Computed values

Compound & Space group & Theory & Theoretical smallest direct gap [eV] \\
\hline
MgZrO$_{3}$ & P4mm & DFT-r2SCAN & 3.237 \\